crystal	symmetry	method	E_surf [J m⁻²]
(112)-oriented CeIrSi3 surface	I4mm, no. 107	DFT (r2SCAN)	1.48